Within r2SCAN shifted to the HSE06 gap, Ba5N6Ti2 (space group P-1) is found to have a refractive index n at 55° from [010] (λ = 589 nm) of 2.68, a real part of the refractive index at 589 nm with the electric field 33° off the a axis of 2.69 and a refractive index (589 nm, 38° from c) of 2.77.